Computed values

[r2SCAN+rVV10] Ir3Ca2Si (R-3m): density of states within about 0.4 eV of the Fermi level = 0.584 states/eV per atom
[r²SCAN] RhPtGa4 (P4/mmm), neutral Pt-on-Rh antisite, 48-atom cell (remark: doubtful): density of states within about 0.4 eV of the Fermi level = 0.424 states/eV per atom
[r2SCAN+SOC] ordered Ta2.5Nb2.5W (C2/m), zirconium-on-tantalum substitution (Zr_Ta) (next to 6 Nb, 6 Ta and 2 W), site fraction 1/15: density of states within about 0.4 eV of the Fermi level = 1.134 states/eV per atom
[r²SCAN] SnPd5Te2, neutral palladium vacancy (V_Pd) (10-fold site) in a sheet, 32-atom supercell: density of states within about 0.4 eV of the Fermi level = 0.432 states/eV per atom
[r²SCAN] YLaGe3 (C2/c), strontium-on-yttrium substitution (Sr_Y), site fraction 1/6: density of states within about 0.4 eV of the Fermi level = 0.481 states/eV per atom
[HSEsol] CuIrHfSc (F-43m): density of states within about 0.4 eV of the Fermi level = 0.495 states/eV per atom
[GGA-PBEsol] ZnAuZr2 (I4/mmm), neutral zinc vacancy (V_Zn), 32-atom supercell: density of states within about 0.4 eV of the Fermi level = 0.926 states/eV per atom
[GGA-PBEsol] GaZnHf4N2 (P-6m2), neutral zinc vacancy (V_Zn), 32-atom supercell: density of states within about 0.4 eV of the Fermi level = 0.402 states/eV per atom
[rSCAN] Ni2B (I4/mmm): density of states within about 0.4 eV of the Fermi level = 0.396 states/eV per atom
[GGA-PBEsol] Al4SiN2S (Fmm2): density of states within about 0.4 eV of the Fermi level = 0.232 states/eV per atom
[r2SCAN-L] TiNb2Ta4C7 (Cm): density of states within about 0.4 eV of the Fermi level = 0.352 states/eV per atom
[SCAN+rVV10] Ir3ZrMg2 (P2/m), titanium-on-zirconium substitution (Ti_Zr), site fraction 1/8: density of states within about 0.4 eV of the Fermi level = 0.308 states/eV per atom